* Hf1 O6 Sr2 Zr1 in Amm2: DFT-PBE density 6.238 g/cm³, average nearest-neighbor distance ⟨dNN⟩ 2.185 Å, lattice constant a 8.308 Å, b lattice parameter 5.872 Å, cell length c 5.904 Å, Zr-site bond length averaged over the 4 nearest neighbours 2.070 Å
* Se1 Te1 in P1, 67% unlike-species pairs, P1 ordering: DFT-PBEsol density 6.177 g/cm³, average nearest-neighbor distance ⟨dNN⟩ 2.620 Å, lattice constant a 4.177 Å, b lattice parameter 6.898 Å, cell length c 6.914 Å
* Ta2Mo2SSe7 in P3m1: rev-vdW-DF2 density 7.508 g/cm³, average nearest-neighbor distance ⟨dNN⟩ 2.551 Å, lattice constant a 3.362 Å, Ta-site bond length averaged over the 6 nearest neighbours 2.562 Å
* S3 W1 in P4/nmm: DFT-PBEsol density 3.981 g/cm³, average nearest-neighbor distance ⟨dNN⟩ 2.210 Å, lattice constant a 6.292 Å, cell length c 5.900 Å, minimum W–neighbor distance d_min 2.118 Å